Computed values

TASK on r2SCAN geometries run on tetragonal SnO2 (P42/mnm) with 4.17% of the Sn atoms replaced by As (1.1×10²¹ cm⁻³), periodic array of neutral dopants, at the undoped r2SCAN lattice, no spin-orbit coupling (remark: the same calculation in HSE06 missed its lab check; the mass is rough, as the band is strongly mixed) finished: optical m* for n-type carriers = 0.447 m_e, bare free-carrier plasmon energy = 1.88 eV
HSE06 on r2SCAN geometries run on 3C-SiC (F-43m) with Te on 3.12% of the C sites (1.5×10²¹ cm⁻³), periodic array of neutral dopants, at the undoped r2SCAN lattice, no spin-orbit coupling (remark: this method missed its lab check; the mass is rough, as the band is strongly mixed) finished: optical m* for n-type carriers = 0.386 m_e, bare free-carrier plasmon energy = 3.29 eV
DFT (r2SCAN) run on ZnO (P63mc) with Mo on 2.78% of the Zn sites (1.2×10²¹ cm⁻³), periodic array of neutral dopants, at the undoped r2SCAN lattice, site symmetry 3m, no spin-orbit coupling (remark: the same calculation in HSE06 missed its lab check) finished: optical m* for n-type carriers = 0.605 m_e, bare free-carrier plasmon energy = 2.31 eV
TASK on r2SCAN geometries run on Si3Ge (P-4m2) containing 1.5×10²¹ Te atoms/cm³ in place of 12.5% of the Ge atoms, ordered alloy, periodic array of neutral dopants, at the undoped r2SCAN lattice, no spin-orbit coupling (remark: the same calculation in HSE06 missed its lab check; the sampled k-points may miss some valleys) finished: optical m* for n-type carriers = 0.475 m_e, bare free-carrier plasmon energy = 2.96 eV
DFT (r2SCAN) run on 3C-SiC (F-43m) with Bi on 1.56% of the C sites (7.6×10²⁰ cm⁻³), periodic array of neutral dopants, at the undoped r2SCAN lattice, no spin-orbit coupling (remark: the same calculation in HSE06 missed its lab check) finished: optical m* for n-type carriers = 0.337 m_e, bare free-carrier plasmon energy = 1.76 eV
TASK on r2SCAN geometries run on P63mc 4H-SiC with 0.781% substitution of Si by As (3.8×10²⁰ cm⁻³), periodic array of neutral dopants, site beside 4 C (quasi-cubic), at the undoped r2SCAN lattice, site symmetry 3m, no spin-orbit coupling (remark: the same calculation in HSE06 missed its lab check; another form is close in energy, and other methods may prefer it) finished: optical m* for n-type carriers = 0.403 m_e, bare free-carrier plasmon energy = 1.14 eV
DFT (r2SCAN) run on P63mc phase of ZnO incorporating 2.6×10²¹ In atoms per cm³ in place of 6.25% of its Zn atoms, periodic array of neutral dopants, at the undoped r2SCAN lattice, no spin-orbit coupling (remark: the same calculation in HSE06 missed its lab check) finished: optical m* for n-type carriers = 0.608 m_e, bare free-carrier plasmon energy = 2.45 eV
DFT (r2SCAN) run on Al-doped InGaZnO4 (R3m, 25% of Zn sites substituted, 3.1×10²¹ cm⁻³), crystal with Ga and Zn in separate layers, periodic array of neutral dopants, at the undoped r2SCAN lattice, no spin-orbit coupling (remark: the same calculation in HSE06 missed its lab check) finished: optical m* for n-type carriers = 0.662 m_e, bare free-carrier plasmon energy = 2.53 eV
DFT (r2SCAN) run on cubic SiC (3C, F-43m) with 6.25% of the silicon atoms replaced by tellurium (3.0×10²¹ cm⁻³), periodic array of neutral dopants, at the undoped r2SCAN lattice, no spin-orbit coupling (remark: the same calculation in HSE06 missed its lab check) finished: optical m* for n-type carriers = 0.490 m_e, bare free-carrier plasmon energy = 4.13 eV
LAK on r2SCAN geometries run on cubic SiC (3C, F-43m) with 6.25% of the carbon atoms replaced by arsenic (3.0×10²¹ cm⁻³), periodic array of neutral dopants, at the undoped r2SCAN lattice, no spin-orbit coupling (remark: the same calculation in HSE06 missed its lab check) finished: optical m* for n-type carriers = 0.401 m_e, bare free-carrier plasmon energy = 3.22 eV
DFT (r2SCAN) run on heavily bismuth-doped 3C-SiC (F-43m) with 0.926% carbon-site substitution (4.5×10²⁰ cm⁻³), periodic array of neutral dopants, at the undoped r2SCAN lattice, no spin-orbit coupling (remark: the same calculation in HSE06 missed its lab check) finished: optical m* for n-type carriers = 0.323 m_e, bare free-carrier plasmon energy = 1.38 eV
HSE06 on r2SCAN geometries run on I-doped β-Ga2O3 (C2/m, 2.78% of O sites substituted, 1.6×10²¹ cm⁻³), periodic array of neutral dopants, site beside 3 Ga (1 of them tetrahedral), at the undoped r2SCAN lattice, no spin-orbit coupling (remark: this method missed its lab check; forms that distort the whole host were lower) finished: optical m* for n-type carriers = 0.447 m_e, bare free-carrier plasmon energy = 2.21 eV
HSE06 on r2SCAN geometries run on F-43m InP host with tin incorporated at 3.7% of the indium lattice positions (7.3×10²⁰ cm⁻³), periodic array of neutral dopants, at the undoped r2SCAN+rVV10 lattice, no spin-orbit coupling (remark: this method missed its lab check; the sampled k-points may miss some valleys) finished: optical m* for n-type carriers = 0.273 m_e, bare free-carrier plasmon energy = 1.92 eV
TASK on r2SCAN geometries run on F-43m SiGe host with phosphorus incorporated at 3.7% of the silicon lattice positions (8.7×10²⁰ cm⁻³), ordered alloy, periodic array of neutral dopants, at the undoped r2SCAN lattice, no spin-orbit coupling (remark: the same calculation in HSE06 missed its lab check) finished: optical m* for n-type carriers = 0.379 m_e, bare free-carrier plasmon energy = 1.78 eV
DFT (r2SCAN) run on 4H-SiC (P63mc) with As on 0.781% of the C sites (3.8×10²⁰ cm⁻³), periodic array of neutral dopants, site beside 4 Si (hexagonal), at the undoped r2SCAN lattice, site symmetry 3m, no spin-orbit coupling (remark: the same calculation in HSE06 missed its lab check; another form is close in energy, and other methods may prefer it; the mass is rough, as the band is strongly mixed) finished: optical m* for n-type carriers = 0.419 m_e, bare free-carrier plasmon energy = 1.12 eV